1. the aqueous reaction Si(NH2)3(OSiH3) + H2O2 → Si(NH2)3(OOH) + SiH3(OH), undissociated molecules at 1 mol/L in pure water, no explicit solvent: ωB97M-V/SMD//B3LYP-D4 (remark: checked against only a few measurements) ΔG of reaction (25 °C) 20.8 kJ/mol, electronic energy difference ΔE$_{el}$ (products minus reactants) 28.0 kJ/mol
2. Ge(111), with one H on each top Ge atom, etch step (*Ge)GeCl3 + Cl(g) → *Ge• + GeCl4(g) (Cl• breaking the last Ge-Ge back bond), 1.25 nm² cell: RPBE//r2SCAN+rVV10 (remark: not checked against measurements; without the halogen atom's spin-orbit coupling) overall reaction energy at the most favorable site found, separated reactants to separated products -1.60 eV
3. In-Ga-Zn oxide (amorphous, 1:3:6 metal atomic ratio), Zn atom (bonded to 4 O; 2.84 Å from the defect) at an O vacancy (charge +2; the missing O was bonded to 1 Ga and 3 Zn; nearest metals Zn at 2.0 Å, Zn at 2.5 Å, Zn at 2.8 Å, Zn at 2.8 Å and Ga at 3.0 Å): HSE06 on r2SCAN geometries (remark: such values missed their lab check; a learned potential made the glass; includes a lasting rearrangement of the glass) ⁶⁷Zn C_Q -13.8 MHz
4. unsupported (101) nanosheet comprising 8 cationic layers of orthorhombic Pca21-HfO$_{2}$, polar axis along c, 3 NH$_{3}$ adsorbed on each surface per 36 Å² cell: r2SCAN+rVV10 (remark: not checked against measurements; includes the effect of the field from its faces' net charge; it may have no barrier to the lower form; only metastable) relative energy (vs. this slab's lowest-energy structure found) 71 meV per cation
5. gas-phase ligand exchange NiH(tmeda)Cl + BH3 → NiH2(tmeda) + BH2Cl, tmeda: tetramethylethylenediamine: PBE0-D3(BJ)//ωB97X-D3(BJ) (remark: not checked against measurements; the saddle lies below the separated products; a ground state's spin is unsure) enthalpic barrier at 298 K from infinitely separated reactants along the singlet reaction path 8.9 kJ/mol
6. monoclinic zirconia, Mo on the Zr site, charge +1, spin 1/2, about C1 symmetry, nucleus: Zr with 7 O at 2.05 to 2.27 Å, 3.43 Å from the atom with the most spin: r2SCAN on HSE06 geometries (remark: hardly checked against measurements for such a metal; the isotropic part is numerically unsure by about 3 MHz; the isotropic part lacks core polarization; in a test radical the isotropic part was over 25% off the all-electron value) ⁹¹Zr isotropic hyperfine coupling constant -14.8 MHz
7. Si-doped InAlP$_{2}$ (P-4m2, 6.25% of In sites substituted, 6.8×10²⁰ cm⁻³), ordered alloy, neutral dopants in a periodic supercell, undoped r2SCAN lattice parameters, without SOC: HSE06 on r2SCAN geometries (remark: not checked against measurements) energy of the conduction valley at 0.21 of the way from Γ to Z relative to the band edge in the undoped host 0.135 eV, doping-induced change in the energy of the conduction valley at 0.21 of the way along Γ→Z relative to the CBM -0.042 eV, undoped-host energy of the conduction-band valley at R measured from the conduction band minimum 0.323 eV, doping-induced change in the energy of the R-point electron valley above the conduction band edge -0.109 eV
8. In-Ga-Zn oxide (amorphous, 3:2:1 metal atomic ratio), 13 O atoms (those within 4 Å of the defect) at an O vacancy (charge 0; the missing O was bonded to 4 In; nearest metals In at 1.7 Å, In at 2.1 Å, In at 2.1 Å, In at 2.3 Å and Ga at 3.3 Å): r²SCAN (remark: not checked against measurements; a learned potential made the glass) mean initial-state ΔE$_{B}$(O 1s) relative to the same atoms with no defect 0.18 eV
9. elementary step SiH$_{3}$Cl* → SiH$_{3}$* + Cl* on δ-phase Ni$_{2}$Si(100) in the b < a < c axis setting (Ni termination) with Si pre-adsorbed at 13.4 per nm², surface cell area 1.05 nm²: r2SCAN+rVV10//rev-vdW-DF2 (remark: the same calculation in rev-vdW-DF2 missed its lab check on clean surfaces' barriers) intrinsic activation energy of the surface step, from the adsorbed reactant 0.58 eV, TS energy vs. gas-phase reactant 0.18 eV
10. amorphous In-Ga-Zn oxide (In:Ga:Zn = 5:1:3), O atom (of those within 4 Å) whose 1s level changes most at interstitial H (charge -1): r2SCAN ΔSCF (remark: not checked against measurements; a learned potential made the glass; some sites include a lasting rearrangement of the glass; most sites probably have a lower form) dispersion (1 s.d.) of oxygen 1s core-level shifts among 24 sites 0.37 eV
11. aluminum fluoride (AlF$_{3}$), F PKA, α-AlF$_{3}$, recoil atom with 2 Al neighbours, 176 atoms, 0 K, launched along [-0.81 -0.19 1 0.1] at 79° to the nearest bonded neighbour, passing 0.8 Å from the F atom 3.3 Å along the track, one 35.7 eV trajectory: r2SCAN molecular dynamics instantaneous KE of the primary recoil (t = 2.95 fs) 34.52 eV, instantaneous KE of the primary recoil (t = 4.14 fs) 33.46 eV, instantaneous KE of the primary recoil (t = 5.94 fs) 31.21 eV, instantaneous KE of the primary recoil (t = 9.07 fs) 25.95 eV, instantaneous KE of the primary recoil (t = 13.95 fs) 13.46 eV, instantaneous KE of the primary recoil (t = 20.49 fs) 1.51 eV
12. the transition state in the aqueous cleavage of the Ge-Si bond of Ge(OH)-Si at a corner of a ten-atom cage cut from silicon and capped with H, as on a (111) face, with Si elsewhere (a cluster model of SiGe) by F⁻, 3 further explicit waters, etchant at 1 mol/L, direct path with no adduct; at this point: Ge-F forms, Ge-Si breaks and H transfer: ωB97M-V/SMD//B3LYP-D4 IAO-derived charge of the germanium center 0.90 e, leaving Si atom charge (IAO) -0.06 e, Ge-F Wiberg bond order (forming bond) 0.56